DFT results

Calculations on 2H-MoS2 (P63/mmc) with Cl on 6.25% of the S sites (2.3×10²¹ cm⁻³) (bulk layered crystal, periodic array of neutral dopants, at the undoped r2SCAN+rVV10 lattice, site symmetry 3m, no spin-orbit coupling) with TASK on r2SCAN+rVV10 geometries (remark: not checked against measurements; another form is close in energy, and other methods may prefer it; its carriers are neither clearly free nor bound; the conduction band edge is ill-defined) yield a shift on doping of the fourth-lowest level into which the conduction band edge splits (majority spin) of 0.031 eV and a spectral weight of the fourth-lowest level into which the conduction band edge splits (majority spin) of 13 %.

Calculations on 4H-SiC (P63mc) with Tl on 6.25% of the Si sites (3.0×10²¹ cm⁻³) (periodic array of neutral dopants, site beside 4 C (hexagonal), at the undoped r2SCAN lattice, site symmetry 3m, no spin-orbit coupling) with TASK on r2SCAN geometries (remark: not checked against measurements; another form is close in energy, and other methods may prefer it; its carriers are neither clearly free nor bound; the conduction band edge is ill-defined) yield a shift on doping of the fourth-lowest level into which the conduction band edge splits (minority spin) of 0.841 eV and a spectral weight of the fourth-lowest level into which the conduction band edge splits (minority spin) of 9 %.